In the lab, Ca3Cr2Si3O12 (Ia-3d) shows a C44 of 84 GPa (uvarovite, garnet, single crystal, 298 K). Calculations on uvarovite garnet Ca3Cr2Si3O12 with optB86b-vdW yield a single-crystal elastic constant C33 of 293 GPa, a single-crystal elastic constant C44 of 79.7 GPa and a single-crystal elastic constant C66 of 79.7 GPa.